Simulation summary

acetic acid adsorbed on dried amorphous SiO2, with strained, exposed Si and 1.4 free OH per nm², coverage 0.69 per nm², intact | RPA+rSE@PBEsol//r²SCAN+rVV10 (remark: the same calculation in CCSD(T)-corrected RPA+rSE missed its lab check; one small patch, and a learned potential made the glass; the surface is metastable, as it has a lower form; at best metastable, as a reacted form is lower in r2SCAN+rVV10) | energy of adsorption, negative when adsorption is favorable -1.45 eV